Simulation summary

Task: estimate the r2SCAN on HSE06 geometries result for a vacancy–Zr defect pair (VO–ZrHf) in monoclinic HfO$_2$ (charge -1, spin 1/2, on the O site with 4 Hf at a mean 2.20 Å, about C1 symmetry, nucleus: O with 4 Hf at 2.12 to 2.26 Å, 3.89 Å from the atom with the most spin) (remark: in a test radical the isotropic part was over 25% off the all-electron value).
Answer: ¹⁷O Fermi contact term -7.45 MHz and anisotropic part b of the ¹⁷O hyperfine interaction (A∥ = a$_{iso}$ + 2b) -3.34 MHz

Task: estimate the DD-PBE0 on HSE06 geometries result for a substitutional Ir impurity at the Al site (IrAl) in α-Al$_2$O$_3$ (charge +1, spin 1/2, about C3 symmetry, nucleus: O with 4 Al at 1.85 to 1.97 Å, 4.38 Å from the atom with the most spin, mean of 3 alike).
Answer: ¹⁷O Fermi contact term -1.39 MHz, anisotropic part b of the ¹⁷O hyperfine interaction (A∥ = a$_{iso}$ + 2b) -0.50 MHz, quadrupolar coupling constant χ of oxygen-17 2.34 MHz and net unpaired spin inside the atomic Voronoi polyhedron 0.002 electrons

Task: estimate the hybrid DFT (HSE06) result for a substitutional Sc impurity at the Zr site (ScZr) in monoclinic ZrO$_2$ [#14] (charge +1, spin 1, about C1 symmetry, nucleus: O with 1 Sc at 2.19 Å and 2 Zr at 2.19 to 2.30 Å, 2.73 Å from the atom with the most spin) (remark: a lower, rearranged state exists).
Answer: ¹⁷O Fermi contact term -25.9 MHz, anisotropic part b of the ¹⁷O hyperfine interaction (A∥ = a$_{iso}$ + 2b) -58.5 MHz, quadrupolar coupling constant χ of oxygen-17 -13.8 MHz, quadrupole asymmetry parameter 0.12, net unpaired spin inside the atomic Voronoi polyhedron 0.829 electrons and s contribution to the site's PAW-sphere spin magnetisation 0.012 electrons

Q: What does r2SCAN on HSE06 geometries give for an Y–Al defect pair (YHf–AlHf) in ordered Hf$_{0.5}$Zr$_{0.5}$O$_2$ [#7] (polar orthorhombic phase, Hf and Zr in alternate (001) planes, charge -1, spin 1/2, about C1 symmetry, nucleus: O with 1 Al at 1.99 Å, 1 Hf at 2.06 Å, 1 Zr at 2.21 Å and 1 O at 2.29 Å, 2.29 Å from the atom with the most spin) (remark: this charge is never the stable one; in a test radical the isotropic part was over 25% off the all-electron value)?
A: The ¹⁷O Fermi contact term is -62.3 MHz and the anisotropic part b of the ¹⁷O hyperfine interaction (A∥ = a$_{iso}$ + 2b) is -44.4 MHz.